Simulation summary

| crystal | system | method | remark | result |
|---|---|---|---|---|
| Sn_W in a-WN | mean over sites | PBEsol on r2SCAN geometries | not checked against measurements; a learned potential made the glass | site-substitution energy against elemental bulk Sn and W 2.48 eV |
| w-AlN | Si at an interstitial site (Siᵢ), charge +2, no free-carrier scattering, averaged over directions | HSE06 (partly with r2SCAN force constants) + T-matrix and Boltzmann transport | the same calculation in r2SCAN missed its lab check on dopants that give free carriers; the defect's scattering is probably a little low; rough, as a distortion around the defect is nearly unstable | defect concentration giving Δκ_L/κ_L,0 = −10% at room temperature 2.4e+18 per cm³; defect concentration giving Δκ_L/κ_L,0 = −50% at room temperature 4.1e+19 per cm³ |